Calculated properties

| Crystal | Space group | System | experiment | Functional | Remark | Result |
|---|---|---|---|---|---|---|
| Nb2W3Al | R-3m | in the unit cell of Nb2V3Al | - | r2SCAN meta-GGA | - | density of states within about 0.2 eV of the Fermi level 0.409 states/eV per atom; Drude plasma energy (in the basal plane) 4.887 eV; resistivity times mean free path, ρλ (mean over directions) 12.84 10⁻¹⁶ Ω m²; resistivity times mean free path, ρλ (in the basal plane) 11.97 10⁻¹⁶ Ω m²; resistivity times mean free path, ρλ (along c) 15.00 10⁻¹⁶ Ω m² |
| CuRh2Zn | I-4m2 | on the lattice of IrRh2Zn | - | r2SCAN meta-GGA | - | density of states within about 0.2 eV of the Fermi level 0.712 states/eV per atom; mean Fermi velocity 2.608 10⁵ m/s; spin polarisation near the Fermi level -25.75 %; largest spin moment on one atom 0.577 μB; Drude plasma energy (along c) 2.896 eV; resistivity times mean free path, ρλ (mean over directions) 15.78 10⁻¹⁶ Ω m² |
| MnGaGe | P4/nmm | +2.25% shear strain between [110] and [001] | unstrained MnGaGe (Cu2Sb type, P4/nmm): ordered moment 1.66 μB (for Mn, M(I) site) | WC | - | density of states within about 0.2 eV of the Fermi level 0.517 states/eV per atom; spin polarisation near the Fermi level 16.59 %; largest spin moment on one atom 2.286 μB |
| BaSrAg4Ge2Si2 | Amm2 | under biaxial strain of +4.5% in the (001) plane, other dimensions fixed | - | DFT (PBEsol) | - | density of states within about 0.2 eV of the Fermi level 0.361 states/eV per atom; energy relative to the unstrained cell 37.92 meV/atom; mean in-plane stress, positive in tension 5.772 GPa |
| MgCrO2 | P4/mmm | - | - | SOGGA | not the ground state | density of states within about 0.2 eV of the Fermi level 0.290 states/eV per atom; mean Fermi velocity 4.651 10⁵ m/s; spin polarisation near the Fermi level 45.06 %; largest spin moment on one atom 3.346 μB |
| LaPdZn2 | R3m | - | - | DFT-LDA | - | density of states within about 0.2 eV of the Fermi level 0.665 states/eV per atom; mean Fermi velocity 4.148 10⁵ m/s |
| Ca2Ge4AsP3 | Pm | sheared by +2.25% between the [010] and [001] axes | - | HSE06 hybrid DFT | - | density of states within about 0.2 eV of the Fermi level 0.049 states/eV per atom |
| Zn3BeN2O | P4/mmm | - | - | r2SCAN meta-GGA | - | density of states within about 0.2 eV of the Fermi level 0.042 states/eV per atom |